First-principles data

GGA-PBEsol run on Ti2V3Mo [R-3m] finished: average volume per atom = 15 Å^3/atom